DFT results

Bi3InTe6 (R3m) by HSE06 -> calculated E<sub>g</sub> (direct) 0.96 eV
SnSbF<sub>5</sub> (Cc, monoclinic) by HSE06 -> calculated E<sub>g</sub> (direct) 5.05 eV